First-principles data

When C10H8Br4Cu2S8 (P21/c) is calculated with r2SCAN+rVV10, the avg. Bader charge (Cu) is 0.57 e, the avg. Bader charge (C) is -0.24 e, the avg. Bader charge (H) is 0.10 e, the avg. Bader charge (S) is 0.36 e and the avg. Bader charge (Br) is -0.60 e.
When orthorhombic ZnCaBaP<sub>2</sub> (Cmc2<sub>1</sub>) is calculated with r2SCAN+rVV10 shifted to the HSE06 gap, the refractive index n (λ → ∞) is 2.96, the electronic dielectric constant is 8.73, the index of refraction n for 589 nm light is 3.58, the optical birefringence (λ → ∞) is 0.069, the Δn(589 nm) is 0.474 and the energy at which direct absorption first reaches 1 per micrometre is 1.69 eV.
When tetragonal ZnScLa<sub>4</sub> (P4/mmm) is calculated with DFT-r2SCAN, the scandium site moment is -0.74 μ_B and the zinc site moment is -0.08 μ_B.
We ran DFT-r2SCAN on orthorhombic Ag<sub>3</sub>PtBa<sub>2</sub> (Fmmm) and found that its volume is 28.4 Å³ per atom.
We ran DFT-r2SCAN on Ca2Pt2AlSn3 (Cm) and found that its Ca 3d PDOS at E<sub>F</sub> (states/eV/Ca atom) is 0.23, its Pt 5d PDOS at E<sub>F</sub> (states/eV/Pt atom) is 0.15, its Al 3p PDOS at E<sub>F</sub> (states/eV/Al atom) is 0.21, its Sn 5s PDOS at E<sub>F</sub> (states/eV/Sn atom) is 0.062 and its Sn 5p PDOS at E<sub>F</sub> (states/eV/Sn atom) is 0.26.
When orthorhombic Ni<sub>5</sub>USi<sub>3</sub> (Pnma) is calculated with DFT-r2SCAN, the volume is 12.9 Å³ per atom.
When monoclinic SnPd<sub>4</sub>Sc (C2/m) is calculated with DFT-r2SCAN, the electron occupation of the 3d subshell per scandium atom is 1.7, the Sc 3d-band center vs. E<sub>F</sub> (occupied states) is -2.77 eV, the electron occupation of the 4d subshell per palladium atom is 9.4, the Pd 4d-band center vs. E<sub>F</sub> (occupied states) is -2.97 eV, the electron occupation of the 5s subshell per tin atom is 1.3 and the Sn 5s-band center vs. E<sub>F</sub> (occupied states) is -8.28 eV.
We ran r2SCAN+rVV10 on trigonal BaCs<sub>3</sub>Ge<sub>2</sub>Br<sub>9</sub> (P-3m1) and found that its average electron effective mass is 0.61 m_e.